## NpCuAsH (P4/nmm, No. 129)
DFT-r2SCAN results
closest Np–H contact distance: 2.34 Å
closest Cu–As contact distance: 2.49 Å

## SrAl3(BO3)4 (R32, No. 155)
DFT-r2SCAN results
magnetic polarization J: 0.062 T

## Ca2TaWO6 (R3)
r2SCAN+U results
n-type DOS effective mass: 1.5 m0
conduction-band effective DOS at 300 K: 4.8e+19 per cm³
energy separation to the next conduction band of the same spin: 0.11 eV
m_h: 3.2 m0
m*_DOS,h: 10 m0
N_V (300 K): 8.2e+20 per cm³

## YbCoC2 (Amm2, No. 38)
DFT-r2SCAN results
average Bader volume per Yb atom: 13.4 Å³
average Bader volume per Co atom: 12.2 Å³
average Bader volume per C atom: 10.6 Å³

## LaCdTl (P63/mmc, No. 194)
DFT-r2SCAN results
shear modulus μ: 33.1 GPa
elastic modulus: 82.4 GPa
lateral contraction ratio ν: 0.24
crystal density: 8.91 g/cm^3
bulk modulus B: 50.3 GPa
elastic anisotropy (universal index): 0.80

## KSc5Po8 (C2/m)
r2SCAN+rVV10 results
Fermi-level density of states g(E_F) in the presence of SOC: 0.14 per eV per atom

## Ba2As2Te5 (P21, No. 4)
r2SCAN+rVV10 results
average volume per atom: 34.7 Å3/atom

## VWN (P4/nmm, No. 129)
DFT-r2SCAN results
imaginary dielectric function ε_2 (interband only) at 3 eV: 21
imaginary dielectric function ε_2 (interband only) at 5 eV: 16

## Cs2MgGeTe4 (I-42m, No. 121)
r2SCAN+rVV10 results
magnitude of e²qQ/h at the Mg site: 3.71 MHz
highest ν_NQR(Mg): 1.11 MHz
V_zz at the Ge nucleus: -0.66 ×10²¹ V/m²
(V_xx − V_yy)/V_zz at the Ge site: 0.00
magnitude of e²qQ/h at the Ge site: 3.13 MHz
highest ν_NQR(Ge): 0.521 MHz

## Sr2Pt3AuZn4 (P-4m2, No. 115)
DFT-r2SCAN results
remark: metallic, and in good metals electrons carry most of the heat
B/G ratio: 5.48
speed of sound (longitudinal): 3.35 km s⁻¹
shear wave velocity: 1.28 km s⁻¹
average sound speed v_avg: 1.45 km s⁻¹
θ_Debye: 160 K
minimum lattice thermal conductivity: 0.45 W/mK

## Cs3Rb3Te2Se4 (P-62m, No. 189)
r2SCAN+rVV10 results
average volume per atom: 43.9 Å3/atom

## Cs2K3IrO6 (C2/m, No. 12)
DFT-r2SCAN results
net magnetization: 0.00 μB/atom